Simulation summary

AlH(CH3)2* → Al(CH3)2* + H* on Sc-precovered Al/Sc-terminated Al3Sc(111) (10.3 Sc/nm²) (1.16 nm² of surface per periodic cell) was studied in r²SCAN+rVV10//rev-vdW-DF2 (remark: the same calculation in rev-vdW-DF2 missed its lab check on clean surfaces' barriers; may include the slab's own magnetism; the program warned about an electronic state), where its reverse barrier referenced to the products adsorbed separately equals 0.78 eV.
An O atom (bonded to 4 In; 3.02 Å from the defect) at interstitial H (charge -1; as a hydroxyl; nearest metals In at 2.6 Å, In at 2.6 Å, In at 2.7 Å, In at 2.8 Å and In at 3.1 Å) in amorphous In-Ga-Zn oxide (In:Ga:Zn = 10:1:1) was studied in LAK on r²SCAN geometries (remark: such values missed their lab check; a learned potential made the glass; it may ionize in a larger cell; metals trap two of the electrons, and in HSE06 such forms are almost never as stable as charge +1; the sign means little, as η is near 1), where its electric quadrupole coupling constant C_Q of the O-17 nucleus equals 1.67 MHz.
Within r²SCAN+rVV10, H-adsorbed Nb(110) (θ = 3.3 H/nm², initially adsorbate-free surface) (simulation cell with a 0.92 nm² cross-section parallel to the surface) is found to have a mean Bader charge before modification of surface Nb bonded to 1 H of the added atoms of -0.10 e, an average Bader charge on surface Nb atoms with 1 added H, after surface modification of 0.11 e, a mean interatomic distance, prior to modification, along the Nb–Nb back bonds that stay intact, for surface Nb binding 1 added H of 2.827 Å and a mean Nb–Nb back-bond length after modification, intact back bonds of surface Nb bonded to 1 added H of 2.840 Å.
Within r²SCAN+rVV10//rev-vdW-DF2, the Si-terminated HfSi(210) slab with SiH2F2 adsorbed (bulk axes b < c < a) (remark: the same calculation in rev-vdW-DF2 missed its lab check; some starts fell apart, so it may be short-lived) is found to have an E_ads (negative if bound) of -1.51 eV and a ΔE_f (vs. HF(g), SiH4(g), H2(g)) of -4.12 eV.
Within r2SCAN meta-GGA, an unsupported 1.24-nm-thick nanosheet with (111) faces, made of cubic NiSi2 [Fm-3m] (12 atomic layers, Si termination top and bottom, bulk-truncated d_12(Si–Ni) = 0.78 Å, ordered N adatoms (8 nm⁻²) on the top face only, 300 K, I ∥ [10-1], site-projected within atomic spheres) (remark: the adsorbed layer is unstable against desorbing as molecules) is found to have a relative contribution of atomic layer 6 from the top (silicon) to the ballistic conductance of 3.3 %, a relative contribution of atomic layer 7 from the top (silicon) to the ballistic conductance of 2.9 %, a relative contribution of atomic layer 8 from the top (nickel) to the ballistic conductance of 10.3 %, a relative contribution of atomic layer 9 from the top (silicon) to the ballistic conductance of 3.2 %, a relative contribution of atomic layer 10 from the top (silicon) to the ballistic conductance of 2.8 % and a relative contribution of atomic layer 11 from the top (nickel) to the ballistic conductance of 19.1 %.
The etch step (*N)2(*NH)SiF + HF(g) + H2O(g) → (*N)(*NH)SiF2 + *NH + H2O(g) (HF breaking the Si-N back bond (to *N), with H2O as the proton's relay) on amorphous Si3N4 with F and NH surface densities of 4.3 and 4.3 nm⁻², respectively (1.16 nm² slab cell, reaction at the Si with starting bonds of 1.59 Å to F and 1.69, 1.80 and 1.84 Å to N, of which the 1.80 Å one is cleaved) was studied in r²SCAN+rVV10 (remark: a ligand bridges two atoms, which the equation doesn't show; its edge-sharing tetrahedra may be unusually reactive; one patch of a glass that a learned potential made; one site of one small amorphous model; the surface is metastable, as it has a lower form), where its highest occupied energy level of the slab relative to vacuum after the reaction step and removal of any gaseous product equals -6.36 eV, its vacuum-aligned lowest unoccupied level of the product slab, free of gaseous products equals -2.07 eV and its Δμ_⊥ per cell (outward positive, post-step minus pre-step surface, any gas product gone) equals -0.03 e Å.
Within PBEsol ΔSCF on r²SCAN+rVV10 geometries, a C atom (in C2H6In; bonded to 3 H and In; one of 2 alike) of the adsorbed product of the step InMe3 → InMe2* + Me* on Ru(0001)-(2×2) with 0.25 ML of O in hcp sites (coverage 0.99 × 10¹⁴ cm⁻²) (remark: not checked against measurements; the product may have lower forms) is found to have a C 1s CLS (ref.: C bonded to 3 H and In in InMe3 gas, WF of adsorbate-free surface added) of 0.20 eV.
Within r²SCAN+rVV10, lone cesium adatom on suspended monolayer 1H-WS2 with one W and three of its coordinating S atoms missing, cut from the upper surface (initial adsorption site, atom arriving from below) (remark: this method missed its lab check) is found to have a z (mid-plane of the sheet = 0) of -3.72 Å.
Within rev-vdW-DF2, the transition state for diffusion of O into the stepped Rh(211) surface (θ_O = 5.6 nm⁻² (4 atoms/cell), least-bound adatom between its lowest on-surface minimum and its lowest subsurface minimum at depth ≤ 2.15 Å, rest of the adlayer still adsorbed) is found to have a ν_⊥(O) (lower of two modes perpendicular to the path, fixed host) of 438 cm^-1 and a higher of the two O vibrational frequencies perpendicular to the path (host atoms fixed) of 597 cm^-1.
A surface Pt atom (bonded to 9 Pt, and to C of the adsorbate; 0.1 Å above the adsorbate-free surface's top heavy atom; one of 3 alike) beside the adsorbed product of the step CCTBA → CO* + C11H10Co2O5* (CCTBA dissociates at its Co-C bond) on bare Pt(111) (coverage 0.94 per nm²) was studied in r²SCAN ΔSCF on r²SCAN+rVV10 geometries (remark: its lab check passed, but had no case like this; the program warned about the relaxation's electronic state; the product may have lower forms), where its BE(Pt 4f7/2) relative to the Fermi edge with single-line experimental calibration equals 71.22 eV, its platinum 4f7/2 core-electron binding energy shift (ΔCEBE) from the same level in the substrate equals 0.16 eV, its initial-state Pt 4f7/2 chemical shift referenced to the substrate signal equals -0.17 eV and its core-hole screening contribution to the Pt 4f7/2 BE shift relative to the substrate signal equals 0.33 eV.
A Si dangling bond (backed by three Si, a centre of the Pb family) near the interface of SiO2 on Si0.75Ge0.25(110) coherently strained to Si (0.9 Å into the Si0.75Ge0.25 from interface 1, total charge 0, reaction: Si-H → bare Si + H on a nearby anion) was studied in RPBE (remark: one path at one site in one model; the same calculation in HSE06 missed its lab check), where its forward reaction barrier equals 1.86 eV.
Within r²SCAN+rVV10, an individual Ge atom on the (110) surface of Ta (remark: not checked against measurements) is found to have an adsorption energy referenced to the isolated gas-phase atom (negative if bound) of -5.197 eV.
A Zn atom (bonded to 4 O at 1.87 to 2.06 Å) in amorphous In-Ga-Zn oxide (In:Ga:Zn = 1:2:1) (defect-free, quenched sample 7) was studied in HSE06 on r²SCAN geometries (remark: such values missed their lab check; a learned potential made the glass), where its nuclear quadrupole coupling constant C_Q of ⁶⁷Zn equals -21.0 MHz.
Within r2SCAN meta-GGA, an In atom (bonded to 6 O; 3.71 Å from the defect) at an O vacancy (charge 0; the missing O was bonded to 3 Ga; nearest metals Ga at 1.4 Å, Ga at 1.6 Å, Ga at 2.8 Å, Ga at 3.2 Å and Ga at 3.4 Å) in amorphous In-Ga oxide (In:Ga = 1:5) (remark: not checked against measurements; a learned potential made the glass; with the core hole its sign may differ) is found to have an initial-state In 1s binding energy relative to the average for indium in the defect-free film of -0.43 eV and a change in the atom's initial-state In 1s binding energy on introducing the defect of -0.24 eV.
Within PBEsol at r²SCAN's lattice, C on O's site next to Si on Hf's site in HfO2 [Pca21] (charge +2, at a 4-fold site of O, C1 symmetry, local vibrational mode: the 2nd highest of 3) (remark: its lab check passed, but had no case like this; the structure may be metastable in r2SCAN) is found to have a vibrational wavenumber in the harmonic approximation using a cell with 96 sites and a single k point of 874 cm^-1.
A Zn atom (bonded to 4 O at 1.95 to 2.05 Å) in a-InGaZnO (In:Ga:Zn = 1:1:2) (no defects, quench #7) was studied in HSE06 on r²SCAN geometries (remark: such values missed their lab check; a learned potential made the glass), where its nuclear quadrupole coupling constant C_Q of ⁶⁷Zn equals 21.6 MHz.
Within ωB97X-D3(BJ), the homogeneous gas reaction SiBr4 + SiF2 → SiBr3SiBrF2 (bond insertion) is found to have a Si–Br interatomic distance for the bond that reacts in the first reactant of 2.18 Å, a Mayer bond order (MBO) of the reactive Si–Br bond in the first reactant of 1.26 and a Si Hirshfeld charge (first reactant) of 0.25 e.
The reaction O-H* + VO(OiPr)3 → O-VO(OiPr)2* + iPrOH (first ligand exchange) on α-phase Al2O3(0001) surface after hydroxylation, with an areal density of bridging OH of 15.3 nm⁻² (cell cross-section 1.37 nm² parallel to the surface) was studied in rev-vdW-DF2//r²SCAN+rVV10 (remark: r2SCAN+rVV10 missed its lab check on barriers), where its surface reaction barrier from the adsorbed reactant, E_act equals 0.98 eV, its transition state energy with respect to the isolated reactants equals -0.35 eV, its reverse reaction barrier relative to the adsorbed product state equals 0.38 eV and its overall activation energy, largest rise from any state to a later one, with desorption included equals 0.98 eV.
Within rev-vdW-DF2, the step CH2NH* → CH2* + NH* on the θ phase of CuAl2, (101) facet, Al/Cu-terminated is found to have a breaking C-N bond distance at the TS of 2.01 Å, a TS imaginary mode frequency with a frozen slab (absolute value) of 453 cm^-1, a q_Bader(ads) at the TS of -1.72 e and an E_ZPE(TS) − E_ZPE(IS) of -0.11 eV.
Within DD-RSH-CAM, germanium-site boron in α-quartz GeO2 (remark: a further charge may be stable; this method missed its lab check) is found to have a highest stable charge q of 0.00 e.
A surface Cu atom (bonded to O, and to Cl of the adsorbate; 0.7 Å below the adsorbate-free surface's top heavy atom) beside reacted SiH2Cl2 (split into ClH2Si (on Cu and O) and Cl (on Cu)) on bare, unpassivated (111) Cu2O (coverage 0.81 × 10¹⁴ cm⁻²) was studied in r²SCAN+rVV10 (remark: another termination may be more stable; the surface is metastable, as it has a lower form; includes a rearrangement of the slab; other products may be lower), where its Cu–O bond length equals 1.86 Å and its bond length between surface Cu and adsorbate Cl equals 2.12 Å.
Within optB88-vdW//rev-vdW-DF2, Ti(N(CH3)2) adsorbed on Al-terminated Al3Ti(110) precovered with 8.6 C per nm² (1.4 nm² cell) (remark: the same calculation in rev-vdW-DF2 missed its lab check on clean surfaces; the surface itself rearranges; the layer rearranges into a lower form than its reference; the program warned about an electronic state; the layer has a lower arrangement that the search missed; may include a further rebuilding of the surface) is found to have a shift in adsorption energy vs. the clean surface (positive if weaker) of -2.09 eV.
Within RPBE//r²SCAN+rVV10, the reaction C2H5* → H* + C2H4(g) (β-hydride elimination; the group's β H atom goes to a surface Sb atom that is three or more bonds from its site) at two bonded surface atoms (Ga-C2H5 and bare Sb) on otherwise bare GaSb(110) (cell cross-section 1.58 nm² parallel to the surface) (remark: not checked against measurements; the path ends above the lowest product, and the step's own rise may be far lower) is found to have an overall activation energy, largest rise from any state to a later one, with desorption included of 1.97 eV.
Within r2SCAN meta-GGA, (001) cleavage through a layer of interstitial O in tetragonal MoSi2 [I4/mmm] (C11b structure, 2.44 O per nm² or 1 per 4 primitive cells of the plane, charge-neutral cell, cleaved between atomic planes 1.33 Å apart, Si-terminated on both sides, O at the relaxed surface after cleavage) is found to have a work function Φ (of the face with O) of 4.88 eV.
A defect pair of hydrogen in an interstitial position and sulfur on a lattice site in diamond cubic Si [Fd-3m] (charge 0, spin 1/2, about C3v symmetry, nucleus: S with 3 Si at 2.33 to 2.34 Å, part of the defect, 2.33 Å from the atom with the most spin) was studied in HSE06 hybrid DFT (remark: the cell is far too small for this state), where its C_Q(³³S) equals 24.2 MHz, its asymmetry parameter of the electric-field-gradient (EFG) tensor equals 0.00, its spin density integrated over the atom's Voronoi cell equals 0.043 electrons, its spin-up minus spin-down s occupation in the atom's PAW sphere equals 0.030 electrons, its site-projected net spin of p character (PAW sphere) equals -0.003 electrons and its integrated d spin density inside the atomic PAW sphere equals 0.003 electrons.
the gas-phase protolysis Mo(CH2CHCH2)Cp(CO)2 + H2O2 → Mo(OOH)Cp(CO)2 + CH3CHCH2 was studied in ωB97M-V//ωB97X-D3(BJ), where its Eckart tunneling coefficient of the highest-lying transition state at 100 °C equals 2.8, its Eckart tunneling coefficient of the highest-lying transition state at 200 °C equals 1.8, its Eckart tunneling coefficient of the highest-lying transition state at 300 °C equals 1.5 and its Eckart tunneling coefficient of the highest-lying transition state at 400 °C equals 1.3.
A surface As atom (bonded to 3 Ga, and to Mg of the adsorbate; 0.2 Å below the adsorbate-free surface's top heavy atom) beside intact adsorbed MgCp2 on bare GaAs(110) (coverage 0.74 per nm²) was studied in r²SCAN+rVV10 (remark: partly dissociated, with a bond stretched by over 18%), where its smallest bond length d(As–Ga) equals 2.41 Å, its largest bond length d(As–Ga) equals 2.44 Å and its bond length between surface As and adsorbate Mg equals 2.60 Å.
the gas-phase protolysis MoCp2Cl2 + CH3OH → Mo(CH3O)CpCl2 + CpH was studied in ωB97M-V//ωB97X-D3(BJ), where its Eckart transmission coefficient κ at 100 °C (highest TS, triplet pathway) equals 2.8, its Eckart transmission coefficient κ at 200 °C (highest TS, triplet pathway) equals 1.9, its Eckart transmission coefficient κ at 300 °C (highest TS, triplet pathway) equals 1.5 and its Eckart transmission coefficient κ at 400 °C (highest TS, triplet pathway) equals 1.4.
Within harmonic transition-state theory on rev-vdW-DF2, transfer of the cyclic CCHCHCHCH ligand from adsorbed Ir(cyclo[CCHCHCHCH])(C2H4)2 to the Ir(211) surface, giving Ir(C2H4)2* and cyclo[CCHCHCHCH]* (remark: this method missed its lab check on barriers; an adsorbate's ring lies on the surface, and has nearly left its metal; the barrier may be too low, as DFT didn't follow the whole path) is found to have a log10(k_1/s⁻¹), forward step, T = 200 °C of 5.7, a log10(k_1/s⁻¹), forward step, T = 300 °C of 6.9 and a log10(k_1/s⁻¹), forward step, T = 400 °C of 7.7.
An O atom (in C4H10AlO3; bonded to O and C; accepting an H bond from O) of the adsorbed product of the step O-AlEt2* + O3 → O-AlEt(CH2CH2-OOOH)* (earlier: AlEt3 monomer binds at O-H and loses Et as C2H6) on α-cristobalite SiO2(101) slab with single (Q3) silanols at a coverage of 4.9 nm⁻² (coverage 0.61 × 10¹⁴ cm⁻²) was studied in HSE06 ΔSCF on r²SCAN+rVV10 geometries (remark: its lab check passed, but had no case like this; the product may have lower forms; less sure, as electrons probably drifted into a level that the hole pulls down), where its BE(O 1s) relative to E_vac of the surface prior to adsorption (single-line experimental calibration) equals 539.00 eV and its oxygen 1s core-electron binding energy shift (ΔCEBE) from the same level in the substrate equals 1.05 eV.
the aqueous conversion of [Ti(C6H6O7)(OH)(H2O)2] (distorted octahedral, doublet, ligand bound by 1 alcohol OH and 2 carboxyl O, protonated at carboxyl O and coordinated alcohol O) to [Ti(C6H5O7)(H2O)4] (pentagonal bipyramidal, doublet, ligand bound by 1 alcohol O and 2 carboxyl O, protonated at carboxyl O) (balanced by liquid water; ligand, in any protonation state: citrate) was studied in PBE0-D3(BJ)/SMD//B3LYP-D4 with no outer waters (remark: not checked against measurements), where its standard free energy change ΔG° at 25 °C equals 19.7 kJ/mol.
An O atom (neighbours Ga at 1.87 Å (which has 4 O), In at 2.00 Å (4 O), In at 2.25 Å (5 O); 2.16 Å from the defect) at an O vacancy (charge +2; the missing O was bonded to 3 In and 1 Ga; nearest metals In at 2.3 Å, Ga at 2.4 Å, In at 2.6 Å, In at 2.8 Å and In at 3.8 Å) in amorphous ternary oxide containing indium and gallium in a mole ratio of 1 to 1 was studied in r²SCAN with half a core hole (remark: such values missed their lab check; a learned potential made the glass), where its O K-edge absorption onset shift relative to the same atom without the defect equals -0.44 eV and its O K-edge absorption centroid shift relative to the same atom without the defect equals -0.37 eV.